Relaxed structures from a DFT study of the gas-phase protolysis Sn(OH)3Cl + H2O → Sn(OH)4 + HCl

They can include metastable forms and fragments. Learned potentials proposed many of the starting structures.

The reactants' complex (1 Cl, 5 H, 4 O and 1 Sn atoms, singlet), relaxed in ωB97X-D3(BJ):
11
pbc="F F F"
Sn 0.077 0.07 0.408
Cl 0.285 2.133 1.41
O 1.536 -0.49 -0.768
H 2.108 -1.134 -0.334
O 0.342 -1.155 1.921
H 0.503 -0.688 2.749
O -1.716 -0.456 -0.168
H -2.112 -1.083 0.449
O -0.286 1.202 -1.615
H -1.134 0.811 -1.882
H 0.396 0.791 -2.172
